Simulation summary

Task: estimate the mBEEF result for Ba<sub>2</sub>SrO<sub>3</sub> (barium strontium oxide) (Immm).
Answer: mean atomic volume 20 Å³ per atom

Task: estimate the PET-OMAD-S (machine-learned potential) result for BeMg3SeTe3 (Cm) (remark: without LO-TO splitting).
Answer: maximum zone-center phonon frequency (no LO-TO splitting) 426 cm⁻¹

Q: What does r²SCAN give for HgGa<sub>4</sub>As<sub>4</sub>Se (R3m) (remark: without LO-TO splitting)?
A: The maximum zone-center phonon frequency (no LO-TO splitting) is 274 cm⁻¹.

Q: What does r2SCAN0 give for Sr<sub>2</sub>Ag<sub>2</sub>PAs (P-6m2) (external pressure of 3 GPa)?
A: The calculated minimum direct band gap is 1.767 eV.